compound & space group & case & functional & result \\
\hline
HfPtNi2Si4 & No. 6 & - & r2SCAN meta-GGA & density of states within about 0.2 eV of the Fermi energy 0.384 states/eV per atom \\
Zr3Ga2 & No. 127 & lattice parameters set to Nb3Ga2 values & GGA-PBE & ⟨dNN⟩ 2.567 Å; mean distance between the Zr site and its first-shell neighbors 2.723 Å \\